DFT results

compound & case & theory & remark & isotropic ⁷⁵As hyperfine coupling a [MHz] & axial ⁷⁵As hyperfine coupling b (A∥ = a + 2b) [MHz] \\
\hline
GaAs & Ti interstitial, charge +2, spin 1, about C3v symmetry, nucleus: As with 4 Ga at 2.38 to 2.47 Å, 5.05 Å from the atom with the most spin, mean of 3 alike & DFT-HSE06 & the isotropic part lacks core polarization; in a test radical the isotropic part was over 25% off the all-electron value & 11.0 & -0.24 \\